We ran HSE06 on HfTa2Co4Ge2Si2 in Immm and found that its density of states within about 0.4 eV of the Fermi energy is 0.304 states/eV per atom.
We ran r²SCAN+rVV10 on P substituting for Se (P(Se)) (next to 1 Ti and 2 W) in W2TiMoSe8 in Pmm2 (on 1 of 16 sublattice sites) (remark: doubtful: the average over energy may be far from the value at the Fermi level itself, and can even change the other way) and found that its density of states within about 0.4 eV of the Fermi energy is 0.304 states/eV per atom.
We ran PBEsol on a neutral La vacancy (V(La)) (next to 4 Br and 2 Cl) in La4Br5Cl in C2/m (30-atom supercell) and found that its density of states within about 0.4 eV of the Fermi energy is 0.516 states/eV per atom.
When ZrPtGa in P-62m is calculated with LDA, the density of states within about 0.4 eV of the Fermi energy is 0.365 states/eV per atom.
When a neutral C interstitial in LaScNi10 in Pmmm (24-atom cell) is calculated with PBEsol, the density of states within about 0.4 eV of the Fermi energy is 1.122 states/eV per atom, the spin polarization around the Fermi energy is -13.37 %, the total spin magnetic moment of the cell is 2.763 μB and the largest local magnetic moment (spin contribution) is 0.254 μB.
When a neutral O interstitial defect (O(i)) in Nb4NiInC2 in P-6m2 (32-atom supercell) is calculated with PBEsol, the density of states within about 0.4 eV of the Fermi energy is 0.516 states/eV per atom.
We ran PBEsol on SrNiSiN in P4/nmm and found that its density of states within about 0.4 eV of the Fermi energy is 0.349 states/eV per atom.
When a neutral Ir vacancy (V(Ir)) (site 1 of 3) in Sr2MgIr4Ge3 in P-4m2 (30-atom supercell) is calculated with PBEsol, the density of states within about 0.4 eV of the Fermi energy is 0.439 states/eV per atom.